Crystal & System & Theory & Remark & Electronic reaction energy [eV] & Reaction free energy with each gas at 1 bar (200 °C) [eV] & Reaction free energy with each gas at 1 bar (300 °C) [eV] & Reaction free energy with each gas at 1 bar (400 °C) [eV] \\
\hline
the reaction Cu(acac)2(g) + 2 [Al(N(CH3)2)3]2(g) + 4 H2(g) → CuAl2(s) + 2 Al(N(CH3)2)2(acac)(g) + 8 HN(CH3)2(g) & acac: acetylacetonate & rev-vdW-DF2 & this method missed its lab check, putting depositions too far uphill & 0.28 & -2.51 & -3.19 & -3.85 \\
the reaction 3 Ir(acac)3(g) + 1/2 Si2Cl6(g) + 15 H2(g) → Ir3Si(s) + 9 CH3CHCH2(g) + 9 CH2CO(g) + 3 HCl(g) + 9 H2O(g) & acac: acetylacetonate & r²SCAN+rVV10//rev-vdW-DF2 & this method missed its lab check, putting depositions too far uphill & 9.85 & -1.62 & -4.14 & -6.58 \\
the reaction Mo(CH2CHCH2)4(g) + 8 O3(g) → Mo(s) + 12 CO2(g) + 10 H2(g) & - & RPBE//rev-vdW-DF2 & this method missed its lab check, putting depositions too far uphill & -59.78 & -69.17 & -70.83 & -72.49 \\
reaction Rh(C2H4)2Cp(g) + 20 O3(g) → Rh(s) + 9 CO2(g) + 9/2 H2(g) + 20 O2(g) + 2 H2O(g) & - & rev-vdW-DF2 & this method missed its lab check, putting depositions too far uphill & -67.30 & -77.14 & -79.11 & -81.05 \\
reaction Ir(EtCp)(chd)(g) + 3/16 chd(g) → Ir(s) + cyclo[C(CHCH3)CHCHCHCH](g) + C6H6(g) + 9/8 CH4(g) & chd: 1,3-cyclohexadiene & optB88-vdW//rev-vdW-DF2 & this method missed its lab check, putting depositions too far uphill & -0.92 & -2.59 & -2.90 & -3.22 \\
reaction 1/2 [RuF5]2(g) + 5/4 SiH4(g) → Ru(s) + 5/4 SiF4(g) + 5/2 H2(g) & - & RPBE//rev-vdW-DF2 & this method missed its lab check, putting depositions too far uphill & -9.33 & -10.45 & -10.66 & -10.88 \\
reaction Co(acac)2(g) + 2 SiH4(g) → CoSi2(s) + 3 C2H2(g) + 4 CO(g) + 8 H2(g) & acac: acetylacetonate & optB88-vdW//rev-vdW-DF2 & this method missed its lab check, putting depositions too far uphill & 11.39 & 1.92 & 0.26 & -1.42 \\
reaction 4 CuAl2(s) + AlH3(N(CH3)3)(g) → Al4C3(s) + 4 CuAl(s) + AlN(s) + 6 H2(g) & - & RPBE//rev-vdW-DF2 & this method missed its lab check, putting depositions too far uphill & -1.53 & -4.92 & -5.40 & -5.91 \\